perovskite potassium magnesium hydride, biaxially strained by +1.5% in the (001) plane, cell otherwise fixed
functional: PBE
strain energy: 1.519 meV per atom
mean in-plane normal stress in the tension-positive convention: 1.192 GPa

HfZr3O8 [C222], -1.5% biaxial strain in the (100) plane
functional: PBE
strain energy: 3.409 meV per atom
mean in-plane normal stress in the tension-positive convention: -2.511 GPa

hexagonal NbW₃S₈ [#187], -2.4% (0001) biaxial strain
functional: GFN1-xTB (tight binding)
strain energy: 13.47 meV per atom
mean in-plane normal stress in the tension-positive convention: -5.642 GPa

orthorhombic FeMnNi [#42], +2% uniaxial strain parallel to [100]
functional: MEAM (force field)
strain energy: 1.283 meV per atom
stress along the uniaxial loading direction (positive for tension): 1.812 GPa